Task: estimate the r2SCAN+D3(BJ)-ATM result for a neutral vacancy on the hafnium sublattice (site 1 of 3) in Hf₃WO₈ (space group P2) (24-atom cell, from the pure elements) (remark: doubtful: it includes the strain energy of another functional's geometry).
Answer: formation energy 3.59 eV

Q: What does MS1 give for a neutral vacancy on the hafnium sublattice in HfSnS₄ (space group P-3m1) (36-atom cell, from the pure elements) (remark: doubtful: it includes the strain energy of another functional's geometry)?
A: The formation energy is 7.06 eV.

Task: estimate the PET-OMat-S (machine-learned potential) result for a neutral Ti vacancy in Ti2TaB6 (space group P-31m) (54-atom cell, from the pure elements).
Answer: formation energy 4.09 eV

Task: estimate the DFT-HSE06 result for a neutral vacancy on the cobalt sublattice in Sr₂CoZnO₂Se₂ (space group Cm) (32-atom cell, from the pure elements) (remark: doubtful: it includes the strain energy of another functional's geometry).
Answer: formation energy 4.76 eV

Q: What does MACE-MPA-0 (machine-learned potential) give for a neutral vacancy on the nitrogen sublattice in HfTiN₂ (space group I4₁/amd) (32-atom cell, from the pure elements)?
A: The formation energy is 3.00 eV.

Task: estimate the PET-OMat-S (machine-learned potential) result for a neutral vacancy on the zirconium sublattice (site 1 of 3) in Zr₂S₃ (space group C2/m) (30-atom cell, S-rich).
Answer: formation energy -1.17 eV

Task: estimate the DFT (LDA) result for a neutral magnesium-on-titanium antisite defect in Mg₂TiO₄ (magnesium orthotitanate) (space group Pbam) (28-atom cell, from the pure elements) (remark: doubtful: it includes the strain energy of another functional's geometry).
Answer: formation energy 6.66 eV

Q: What does DFT-r2SCAN give for neutral hydrogen at an interstitial site in GaAlBi₂ (space group R3m) (28-atom cell, from the pure elements) (remark: doubtful)?
A: The formation energy is 1.22 eV.

Q: What does DFT-r2SCAN give for a neutral Cu vacancy (next to 12 Cu) in Cu7Si (space group Fm-3m) (32-atom cell, Si-rich)?
A: The formation energy is 0.64 eV.

Q: What does DFT-r2SCAN give for a neutral vacancy on the niobium sublattice (6-fold site) in a sheet of Nb₂CSSe (35-atom cell, from the pure elements)?
A: The formation energy is 5.96 eV.

Task: estimate the DFT (LDA) result for a neutral cobalt-on-titanium antisite defect in G-phase Ti₆Co₇Al₁₆ (29-atom cell, from the pure elements) (remark: doubtful: it includes the strain energy of another functional's geometry).
Answer: formation energy 0.39 eV

Q: What does DFT (LDA) give for a neutral vacancy on the magnesium sublattice (next to 4 S) in Mg₂Cd₂S₃Se (space group Cm) (32-atom cell, from the pure elements) (remark: doubtful: it includes the strain energy of another functional's geometry)?
A: The formation energy is 5.99 eV.

Q: What does DFT-HSE06 give for a neutral vacancy on the palladium sublattice (4-fold site) in La₂Pd₄P₃ (space group C2) (36-atom cell, from the pure elements) (remark: doubtful: it includes the strain energy of another functional's geometry)?
A: The formation energy is 1.98 eV.

Task: estimate the vdW-DF result for the neutral aluminum self-interstitial in BaPt₄Al₆ (space group P-6m2) (33-atom cell, from the pure elements) (remark: doubtful: it includes the strain energy of another functional's geometry).
Answer: formation energy 3.49 eV

Task: estimate the r2SCAN+SOC result for a neutral Nb vacancy (site 2 of 4) in Nb8RuAl3C4 (space group Imm2) (32-atom cell, from the pure elements) (remark: doubtful: it includes the strain energy of another functional's geometry).
Answer: formation energy 3.70 eV

Task: estimate the MACE-MPA-0 (machine-learned potential) result for a neutral vacancy on the silicon sublattice (site 3 of 4) in Si₇C₅Ge₂ (space group Imm2) (28-atom cell, from the pure elements).
Answer: formation energy 0.59 eV

Q: What does DFT (LDA) give for neutral oxygen at an interstitial site in hexagonal hafnium diboride (24-atom cell, Hf-rich) (remark: doubtful: it includes the strain energy of another functional's geometry)?
A: The formation energy is 1.10 eV.

Task: estimate the WC result for a neutral Sn-on-Pb antisite (next to 3 Se and 3 Te) in Pb2SnSe2Te (space group P3m1) (24-atom cell, from the pure elements) (remark: doubtful: it includes the strain energy of another functional's geometry).
Answer: formation energy 0.22 eV

Q: What does r2SCAN+D4 give for a neutral vacancy on the indium sublattice (site 2 of 3) in In₃Ga₅TeSe₇ (space group P3m1) (48-atom cell, from the pure elements)?
A: The formation energy is 2.41 eV.

Q: What does DFT-HSE06 give for a neutral gold-on-palladium antisite defect (site 3 of 3) in Pd₂Au₃Cu (space group C2/m) (36-atom cell, from the pure elements) (remark: doubtful: it includes the strain energy of another functional's geometry)?
A: The formation energy is 0.22 eV.

Q: What does DFT-r2SCAN give for neutral hydrogen at an interstitial site in RhPd₃Te₆ (space group R3) (30-atom cell, from the pure elements) (remark: doubtful: it includes the strain energy of another functional's geometry)?
A: The formation energy is 0.63 eV.

Q: What does DFT-HSE06 give for neutral hydrogen at an interstitial site in TaCu₃Zn₂ (space group P4/mmm) (24-atom cell, from the pure elements) (remark: doubtful: it includes the strain energy of another functional's geometry)?
A: The formation energy is -0.26 eV.

Task: estimate the DFT (LDA) result for a neutral antimony-on-gallium antisite defect (site 5 of 5) in Ga₅Al₃As₂Sb₆ (space group Pm) (32-atom cell, from the pure elements) (remark: doubtful: it includes the strain energy of another functional's geometry).
Answer: formation energy 1.20 eV

Q: What does DFT-PBEsol give for a neutral zinc-on-titanium antisite defect (next to 4 Ti and 12 Zn) in HfTi₃Zn₈ (space group P3m1) (36-atom cell, from the pure elements)?
A: The formation energy is 0.81 eV.

Task: estimate the MACE-MPA-0 (machine-learned potential) result for a neutral vacancy on the phosphorus sublattice in Pa₃P₄ (space group I-43d) (28-atom cell, Pa-rich).
Answer: formation energy 0.69 eV

Q: What does PET-OMat-S (machine-learned potential) give for a neutral Ga vacancy (5-fold site) in SrAg3Ga9 (space group P-1) (26-atom cell, from the pure elements) (remark: doubtful: a label or description may not fit the structure that was computed)?
A: The formation energy is 0.36 eV.

Q: What does optPBE-vdW give for a neutral C interstitial in Ti3MoSi4 (space group Pmmm) (32-atom cell, from the pure elements) (remark: doubtful: it includes the strain energy of another functional's geometry)?
A: The formation energy is 0.71 eV.

Task: estimate the SCAN result for a neutral Si-on-V antisite in MgVSiO5 (space group Cc) (32-atom cell, from the pure elements) (remark: doubtful: it includes the strain energy of another functional's geometry).
Answer: formation energy -0.43 eV

Task: estimate the MACE-MPA-0 (machine-learned potential) result for a neutral vacancy on the oxygen sublattice in zircon-type scandium arsenate (36-atom cell, from the pure elements).
Answer: formation energy 2.20 eV

Q: What does MS-B86bl give for a neutral C interstitial in Nb3Mo13 (space group Amm2) (32-atom cell, Mo-rich) (remark: doubtful: it includes the strain energy of another functional's geometry)?
A: The formation energy is 1.26 eV.

Q: What does r2SCAN+rVV10 give for neutral hydrogen at an interstitial site in ScGe₂TaO₈ (space group I-4m2) (24-atom cell, from the pure elements)?
A: The formation energy is 1.86 eV.

Task: estimate the DFT-r2SCAN result for neutral fluorine at an interstitial site in MnO₂ (manganese dioxide) (space group Fd-3m) (24-atom cell, O-rich) (remark: not the ground state).
Answer: formation energy 1.94 eV